* Ag11CuSn4 (Pmm2, No. 25), -2.4% equibiaxial strain in (001): DFT (PBE) (remark: doubtful) ΔE vs. the undeformed cell 8.170 meV per atom